Simulation summary

At the transition-state theory on rev-vdW-DF2//r2SCAN+rVV10 level, the reaction Ru(tmm)(CO)3 → Ru(tmm)(CO)3* (between the inhibitors; Ru(tmm)(CO)3 = tricarbonyl(trimethylenemethane)ruthenium) at a full inhibitor layer of (dimethylamino)trimethylsilane (bound by SiMe3(NMe2) → SiC5H14N* + ½ H2; 1.9 per nm²) on bare ruthenium(0001) (1.57 nm² surface unit cell, gas-phase pressure of 10 Pa) (remark: not checked against measurements; from a constrained structure, not a true saddle; the inhibitors move aside, over an unknown barrier; the top may be a constrained point on the way into the layer; with estimated vibrations) shows a log₁₀ of the net reaction rate per surface site (s⁻¹) at 150 °C, side reactions ignored of -16.6, a log₁₀ of the net reaction rate per surface site (s⁻¹) at 250 °C, side reactions ignored of -13.7 and a log₁₀ of the net reaction rate per surface site (s⁻¹) at 350 °C, side reactions ignored of -11.7.
At the LDA on r2SCAN+rVV10 geometries level, a free-standing (011) film of 8 cation layers cut from polar orthorhombic (Pca21) HfO2 (polar axis c, with 2 H2O taken up on each face per 37 Å² cell) (remark: not checked against measurements) shows a ΔE_bulk of the parent phase relative to the m-phase (P21/c) of 48.6 meV per cation.
According to r2SCAN+rVV10, the reaction BuPO3H2 → O2P(OH)Bu* + H* (by O-H scission; BuPO3H2 = butylphosphonic acid) on bare platinum(111) (surface cell area 1.07 nm²) (remark: not checked against measurements; its electronic state is in doubt) has a reaction energy to the adsorbed products, relative to the separated reactants of -1.57 eV.
According to r2SCAN+rVV10, an AbA CaC AcA-stacked MoS2/WS2/MoS2 heterotrilayer (bottom layer first) (stacking listed bottom to top, anions in uppercase, layers strained to a common in-plane lattice constant) (remark: not checked against measurements) has a Δn_e transferred upwards from layer 1 to layer 2 of -2.74 ×10¹² cm⁻² and a Δn_e transferred upwards from layer 2 to layer 3 of 1.00 ×10¹² cm⁻².